Simulation summary

Q: What does r2SCAN give for SrNiSi$_2$ (R$\bar{3}$m)?
A: The lattice parameter along the a axis is 3.909 angstrom, the c is 17.17 angstrom, the crystallographic density D$_x$ is 4.439 g cm⁻³, the average nearest-neighbor distance ⟨d$_{NN}$⟩ is 2.551 angstrom and the shortest interatomic distance d$_{min}$ is 2.346 angstrom.

Q: What does PBEsol+SOC give for the (11$\bar{2}$0) facet of RuCoNi$_2$ (R$\bar{3}$m) (thickness t = 7.6 Å)?
A: The surface energy per unit area is 2.70 J/m2.

Task: estimate the PBEsol result for a neutral Si monovacancy (site 5 of 5) in ordered Sn$_{0.375}$Si$_{0.625}$ (Pm) (supercell of 32 atoms, under tin-rich conditions).
Answer: defect formation energy 2.42 eV

Task: estimate the r2SCAN result for the (1 1 0) facet of CsCl-type LiTl (thickness t = 7.2 Å).
Answer: D(E) averaged from about 0.2 eV below to about 0.2 eV above E$_F$ 0.433 states/eV per atom

Q: What does r2SCAN give for a neutral Hf vacancy (site 2 of 2) in Hf2TaAlC3 (R3m) (28-atom cell, from the pure elements)?
A: The defect formation energy is 7.47 eV.

Q: What does HISS give for the (1 0 1) facet of CaNi$_2$Cu$_4$ (I4/mmm) (thickness t = 7.6 Å)?
A: The D(E) averaged from about 0.2 eV below to about 0.2 eV above E$_F$ is 0.310 states/eV per atom.

Task: estimate the r2SCAN result for the (1 0 1) facet of RhSn$_4$ (P4/nbm) (thickness t = 8.5 Å).
Answer: workfunction 4.43 eV

Task: estimate the HISS result for ZrTi5C6 (C2/m).
Answer: D(E) averaged from about 0.4 eV below to about 0.4 eV above E$_F$ 0.082 states/eV per atom